First-principles data

PBEsol predicts that a neutral Mn vacancy in MnCu4ZnAl2 (space group P4/mmm) (32-atom cell) has a N(E) within ~0.4 eV of EF of 0.377 states/eV per atom, a spin polarisation of the electronic states near the Fermi level of -21.84 %, a total spin moment ms of the cell of 9.028 μB and a largest atomic spin magnetic moment of 3.083 μB. LDA predicts that a v_La× center (14-fold site) in Co2GeLa5 (space group Fmmm) (32-atom supercell) has a N(E) within ~0.4 eV of EF of 0.979 states/eV per atom.